Computed values

compound  space group  functional  result
CsCaGaTe₃  Cmcm  r2SCAN+rVV10  first-neighbor distance r(Ga–Te) 2.58 angstrom; first-neighbor distance r(Ca–Te) 3.13 angstrom; first-neighbor distance r(Cs–Te) 3.84 angstrom
CaPd₉Sn₂  P4/mmm  DFT (r2SCAN)  first-neighbor distance r(Pd–Sn) 2.78 angstrom; nearest-neighbour Pd–Pd distance 2.80 angstrom; first-neighbor distance r(Ca–Pd) 2.86 angstrom